Calculated properties

Crystal  Space group  System  Functional  Remark  WF [eV]
orthorhombic ZrTa2C  Cmmm  (1 0 0) facet, 4.8 Å film  r2SCAN+rVV10  -  4.43
AgNiS2  P63/mmc  (11-20) surface, 8.3 Å film  PBEsol  -  5.13
orthorhombic Cs2PdTe2  Immm  (1 0 0) facet, 6.1 Å film  HISS  doubtful  2.81
rhombohedral NiCuAl2  R3m  (11-20) facet, 4.1 Å film  r2SCAN+rVV10  -  4.37
tetragonal BaCa2Mg  P4mm  (1 1 0) facet, 8.7 Å film  r²SCAN  -  2.62
GdAl2Si2  P-3m1  (11-20) surface, 6.3 Å film  PBEsol  -  4.00
orthorhombic Sr3Mg2Au3Sn  Amm2  (0 1 0) facet, 6.7 Å film  PBEsol  -  2.76
trigonal MnFe2Ni  P3m1  (11-20) facet, 4.9 Å film  r²SCAN  -  4.00
MgHf2Ni2  P4/mbm  (100) surface, 10.8 Å film  r2SCAN+rVV10  -  3.94
Mg3PdZn  -  (110)-oriented slab, about 9 Å thick (on the ordered crystal's own axes), with In for the outermost Mg  LDA  -  3.92
orthorhombic Co3Si  Cmcm  (1 1 0) facet, 14.2 Å film  BLYP  -  3.84
tetragonal TiRh5Ga4  P4/mmm  (1 1 0) facet, 8.3 Å film  HSE12s  -  4.70
trigonal LaCu2P2  P-3m1  (10-11) facet, 12.1 Å film  HISS  -  4.39
Ti4CoBi2  I4/mcm  (101) surface, 8.7 Å film  HSE06  -  3.77
orthorhombic NbW  Amm2  (1 1 0) facet, 8.3 Å film  HSE06  -  3.88
tetragonal ScNiAlN  P4/nmm  (1 0 0) facet, 9.9 Å film  r²SCAN  -  3.62
tetragonal MoPtPdNi  P4mm  (1 1 0) facet, 3.8 Å film  r2SCAN+rVV10  -  4.90
rhombohedral Ru3PtAl4  R-3m  (11-20) facet, 4.2 Å film  r²SCAN  -  4.79
WSnS2Se2  -  sheet  r²SCAN  doubtful  5.84
orthorhombic Zr2Ru3PdSi3  Amm2  (1 1 0) facet, 7.1 Å film  r2SCAN+SOC  -  4.11
Ta10Nb  C2/m  (001) surface, 7.1 Å film  HSE06  -  3.80
Heusler Rh2CuSn  Fm-3m  (1 1 0) facet, 8.7 Å film  HSE06  -  4.68
TiNb2Mo  Fm-3m  (110) surface, 6.8 Å film  r2SCAN+SOC  -  4.57
tetragonal CrPd8  I4/mmm  (1 0 0) facet, 12.3 Å film  HSE06  not the ground state; doubtful  4.63
MgSc2Ir  -  (110) film, about 9 Å thick (on the ordered crystal's own axes), with Ru for the outermost Ir  PBEsol  -  3.73
trigonal Ta4W2Mo3  P-3m1  (10-10) facet, 7.8 Å film  HSE06  -  4.04
IrSbAs  P21/c  (110) surface, 8.5 Å film  r2SCAN+D3(BJ)-ATM  -  4.66
tetragonal FePt4Ni4  I4/mmm  (1 1 0) facet, 11.1 Å film  PBEsol  -  5.38
tetragonal ScTiO  P4/nmm  (1 1 0) facet, 8.9 Å film  LDA  -  2.61
CaLa2P  -  (11-20)-oriented slab, about 8 Å thick (on the ordered crystal's own axes)  PBEsol  -  2.80
trigonal Ti5V7  P-3m1  (10-10) facet, 12.9 Å film  HSE12s  -  3.97
As3Se4  -  ultrathin sheet  PBEsol  -  4.52